First-principles data

We ran HSEsol on NaLiO2 (P63/mmc) and found that its computed minimum vertical band gap is 4.360 eV.
When PbSnSe$_{2}$ (No. 166) is calculated with PBEsol0, the computed minimum vertical band gap is 0.804 eV.